Simulation summary

tetragonal MgCdSi₂As₄ [I4̄] was studied in r2SCAN, where its mean force-constant self-term for Mg equals 94 N/m, its mean force-constant self-term for Cd equals 88 N/m, its mean force-constant self-term for Si equals 205 N/m and its mean force-constant self-term for As equals 166 N/m.

Within r2SCAN, Chevrel-phase SrMo₆S₈ is found to have a mean force-constant self-term for Sr of 54 N/m, a mean force-constant self-term for Mo of 289 N/m and a mean force-constant self-term for S of 146 N/m.